First-principles data

According to r²SCAN, LiClO4·3H2O (space group P63mc) has a band gap Eg neglecting spin-orbit coupling (r2SCAN) of 6.42 eV.
According to r²SCAN, barium platinum oxide (Ba4Pt3O9) (space group P1) has a band gap Eg neglecting spin-orbit coupling (r2SCAN) of 2.02 eV.
At the r²SCAN level, CdSr2O2Cl2 (space group C2/m) shows a band gap Eg neglecting spin-orbit coupling (r2SCAN) of 3.85 eV.
At the r²SCAN level, Ac2H4Se (space group R-3m) shows a band gap Eg neglecting spin-orbit coupling (r2SCAN) of 3.18 eV.